[HSE06] La1 Mo1 O3 in Pnma, no. 62, temperature: 300 (remark: without scattering by spins): lattice thermal conductivity along the most conductive direction at room temperature from the Boltzmann transport equation with HSE06 = 5.46 W/(m·K), Tr(κ_L)/3 of the isotope-pure crystal at room temperature from the phonon Boltzmann equation with HSE06 = 5.21 W/(m·K), κ_ph(300 K) along a from HSE06 Boltzmann transport calculations = 5.19 W/(m·K), lattice thermal conductivity along the b axis at room temperature from the Boltzmann transport equation with HSE06 = 4.83 W/(m·K), lattice thermal conductivity along the c axis at room temperature (BTE, HSE06) = 5.46 W/(m·K)
[HSE06] ZnSO4 in Cmcm: lattice thermal conductivity along the most conductive direction at room temperature from the Boltzmann transport equation with HSE06 = 2.19 W/(m·K)
[HSE06] X1-La₂SiO₅: lattice thermal conductivity along the most conductive direction at room temperature from the Boltzmann transport equation with HSE06 = 3.46 W/(m·K)
[HSE06] Cd1 P4 in P2₁/c, no. 14: lattice thermal conductivity along the most conductive direction at room temperature from the Boltzmann transport equation with HSE06 = 1.44 W/(m·K)
[HSE06] O9 P2 Sn2 in C2/m, no. 12: lattice thermal conductivity along the most conductive direction at room temperature from the Boltzmann transport equation with HSE06 = 5.18 W/(m·K)
[HSE06] MgCd2Se2S in Cmc21, temperature: 300: lattice thermal conductivity along the most conductive direction at room temperature from the Boltzmann transport equation with HSE06 = 5.47 W/(m·K), Tr(κ_L)/3 of the isotope-pure crystal at room temperature from the phonon Boltzmann equation with HSE06 = 5.17 W/(m·K), four-phonon scattering fraction for heat-carrying phonons at room temperature (BTE, HSE06) = 16.0 %, cutoff MFP giving half of the total lattice thermal conductivity at room temperature by the BTE with the HSE06 hybrid functional = 200.5 nm, κ_ph(300 K) along a from HSE06 Boltzmann transport calculations = 4.64 W/(m·K), lattice thermal conductivity along the b axis at room temperature from the Boltzmann transport equation with HSE06 = 5.09 W/(m·K)
[HSE06] Ba1 Ge1 Na2 O4 in I-42m, no. 121: lattice thermal conductivity along the most conductive direction at room temperature from the Boltzmann transport equation with HSE06 = 2.27 W/(m·K)
[HSE06] Al1 Cu2 In1 Se4 in I-4, no. 82: lattice thermal conductivity along the most conductive direction at room temperature from the Boltzmann transport equation with HSE06 = 5.11 W/(m·K)
[HSE06] Mg1 O3 V1 in Cmcm, no. 63, temperature: 300 (remark: without scattering by spins): lattice thermal conductivity along the most conductive direction at room temperature from the Boltzmann transport equation with HSE06 = 16.76 W/(m·K), Tr(κ_L)/3 of the isotope-pure crystal at room temperature from the phonon Boltzmann equation with HSE06 = 15.31 W/(m·K), κ_ph(300 K) along a from HSE06 Boltzmann transport calculations = 16.09 W/(m·K), lattice thermal conductivity along the b axis at room temperature from the Boltzmann transport equation with HSE06 = 12.79 W/(m·K), lattice thermal conductivity along the c axis at room temperature (BTE, HSE06) = 16.76 W/(m·K)
[HSE06] In2 O7 Si2 in P2₁/c, no. 14, temperature: 300: lattice thermal conductivity along the most conductive direction at room temperature from the Boltzmann transport equation with HSE06 = 7.43 W/(m·K), Tr(κ_L)/3 of the isotope-pure crystal at room temperature from the phonon Boltzmann equation with HSE06 = 6.22 W/(m·K), four-phonon scattering fraction for heat-carrying phonons at room temperature (BTE, HSE06) = 7.1 %, cutoff MFP giving half of the total lattice thermal conductivity at room temperature by the BTE with the HSE06 hybrid functional = 42.7 nm, κ_ph(300 K) along a from HSE06 Boltzmann transport calculations = 6.86 W/(m·K), lattice thermal conductivity along the b axis at room temperature from the Boltzmann transport equation with HSE06 = 5.87 W/(m·K)
[HSE06] Cu1 Ga1 Se3 Zn1 in Cm, no. 8: lattice thermal conductivity along the most conductive direction at room temperature from the Boltzmann transport equation with HSE06 = 7.56 W/(m·K)
[HSE06] N2 Nb3 in Immm, no. 71, temperature: 300 (remark: without scattering by electrons; metallic, and in good metals electrons carry most of the heat; the lattice part leaves out scattering by electrons, so may be too high): lattice thermal conductivity along the most conductive direction at room temperature from the Boltzmann transport equation with HSE06 = 32.48 W/(m·K), Tr(κ_L)/3 of the isotope-pure crystal at room temperature from the phonon Boltzmann equation with HSE06 = 26.23 W/(m·K), κ_ph(300 K) along a from HSE06 Boltzmann transport calculations = 27.32 W/(m·K), lattice thermal conductivity along the b axis at room temperature from the Boltzmann transport equation with HSE06 = 18.34 W/(m·K), lattice thermal conductivity along the c axis at room temperature (BTE, HSE06) = 32.48 W/(m·K)
[HSE06] O6 Sr1 Ta2 in Pnma, no. 62, temperature: 300: lattice thermal conductivity along the most conductive direction at room temperature from the Boltzmann transport equation with HSE06 = 7.44 W/(m·K), Tr(κ_L)/3 of the isotope-pure crystal at room temperature from the phonon Boltzmann equation with HSE06 = 4.88 W/(m·K), four-phonon scattering fraction for heat-carrying phonons at room temperature (BTE, HSE06) = 5.6 %, cutoff MFP giving half of the total lattice thermal conductivity at room temperature by the BTE with the HSE06 hybrid functional = 16.4 nm, κ_ph(300 K) along a from HSE06 Boltzmann transport calculations = 3.93 W/(m·K), lattice thermal conductivity along the b axis at room temperature from the Boltzmann transport equation with HSE06 = 7.44 W/(m·K)
[HSE06] La1 Si1 Te3 in P2₁/c, no. 14: lattice thermal conductivity along the most conductive direction at room temperature from the Boltzmann transport equation with HSE06 = 1.00 W/(m·K)
[HSE06] double perovskite Sr₂NdTaO₆: lattice thermal conductivity along the most conductive direction at room temperature from the Boltzmann transport equation with HSE06 = 2.51 W/(m·K)
[HSE06] As2 Cu3 K3 in R-3m, no. 166, temperature: 300: lattice thermal conductivity along the most conductive direction at room temperature from the Boltzmann transport equation with HSE06 = 0.86 W/(m·K), Tr(κ_L)/3 of the isotope-pure crystal at room temperature from the phonon Boltzmann equation with HSE06 = 0.82 W/(m·K), four-phonon scattering fraction for heat-carrying phonons at room temperature (BTE, HSE06) = 19.8 %, cutoff MFP giving half of the total lattice thermal conductivity at room temperature by the BTE with the HSE06 hybrid functional = 10.1 nm, κ_ph(300 K) along a from HSE06 Boltzmann transport calculations = 0.86 W/(m·K), lattice thermal conductivity along the b axis at room temperature from the Boltzmann transport equation with HSE06 = 0.86 W/(m·K)
[HSE06] Ag3 P7 Sn1 in P2₁/m, no. 11: lattice thermal conductivity along the most conductive direction at room temperature from the Boltzmann transport equation with HSE06 = 3.07 W/(m·K)
[HSE06] Sc6WO12 in R-3, temperature: 300: lattice thermal conductivity along the most conductive direction at room temperature from the Boltzmann transport equation with HSE06 = 6.81 W/(m·K), Tr(κ_L)/3 of the isotope-pure crystal at room temperature from the phonon Boltzmann equation with HSE06 = 5.81 W/(m·K), four-phonon scattering fraction for heat-carrying phonons at room temperature (BTE, HSE06) = 5.0 %, cutoff MFP giving half of the total lattice thermal conductivity at room temperature by the BTE with the HSE06 hybrid functional = 49.5 nm, κ_ph(300 K) along a from HSE06 Boltzmann transport calculations = 5.30 W/(m·K), lattice thermal conductivity along the b axis at room temperature from the Boltzmann transport equation with HSE06 = 5.30 W/(m·K)
[HSE06] Be2 Cu1 Ga1 Te4 in I-42m, no. 121, temperature: 300: lattice thermal conductivity along the most conductive direction at room temperature from the Boltzmann transport equation with HSE06 = 19.62 W/(m·K), Tr(κ_L)/3 of the isotope-pure crystal at room temperature from the phonon Boltzmann equation with HSE06 = 19.73 W/(m·K), four-phonon scattering fraction for heat-carrying phonons at room temperature (BTE, HSE06) = 10.8 %, cutoff MFP giving half of the total lattice thermal conductivity at room temperature by the BTE with the HSE06 hybrid functional = 188.6 nm, κ_ph(300 K) along a from HSE06 Boltzmann transport calculations = 19.62 W/(m·K), lattice thermal conductivity along the b axis at room temperature from the Boltzmann transport equation with HSE06 = 19.62 W/(m·K)
[HSE06] Al4 Ga2 O9 in P-3c1, no. 165: lattice thermal conductivity along the most conductive direction at room temperature from the Boltzmann transport equation with HSE06 = 17.19 W/(m·K)
[HSE06] Ag1 Ga1 S3 Zn1 in Cm, no. 8: lattice thermal conductivity along the most conductive direction at room temperature from the Boltzmann transport equation with HSE06 = 4.42 W/(m·K)
[HSE06] MgAl10O16 in R3m: lattice thermal conductivity along the most conductive direction at room temperature from the Boltzmann transport equation with HSE06 = 25.72 W/(m·K), κ_L enhancement of the isotopically pure crystal over natural abundance at room temperature in HSE06 = 0.25 %
[HSE06] Ca2 In2 O5 in Pnma, no. 62: lattice thermal conductivity along the most conductive direction at room temperature from the Boltzmann transport equation with HSE06 = 4.37 W/(m·K)
[HSE06] Zn3BeTe4 in I-42m, temperature: 300: lattice thermal conductivity along the most conductive direction at room temperature from the Boltzmann transport equation with HSE06 = 14.54 W/(m·K), Tr(κ_L)/3 of the isotope-pure crystal at room temperature from the phonon Boltzmann equation with HSE06 = 14.74 W/(m·K), four-phonon scattering fraction for heat-carrying phonons at room temperature (BTE, HSE06) = 12.6 %, cutoff MFP giving half of the total lattice thermal conductivity at room temperature by the BTE with the HSE06 hybrid functional = 292.7 nm, κ_ph(300 K) along a from HSE06 Boltzmann transport calculations = 14.54 W/(m·K), lattice thermal conductivity along the b axis at room temperature from the Boltzmann transport equation with HSE06 = 14.54 W/(m·K)